According to r2SCANh, Hg2TeSe (P-4m2) (remark: doubtful: it includes the strain energy of another functional's geometry) has a ΔH_mix relative to HgSe (F-43m) and HgTe (F-43m) of 10.29 meV/atom.